First-principles data

formula & system & functional & remark & shortest bond from adsorbate Cu to surface Al [Å] & shortest bond from adsorbate O to surface Al [Å] & shortest bond from adsorbate C to surface Al [Å] & longest C-C bond length within the adsorbate [Å] & longest C-O bond length within the adsorbate [Å] & Cu-O bond length within the adsorbate [Å] \\
\hline
Cu(P(CH3)3)(acac) adsorbed on Al-terminated θ-CuAl2(001) precovered with 15.9 Al per nm² & 1.83 nm² cell, acac: acetylacetonate & rev-vdW-DF2 & an adsorbed state may be short-lived & 2.51 & 1.79 & 2.15 & 1.53 & 1.44 & 2.20 \\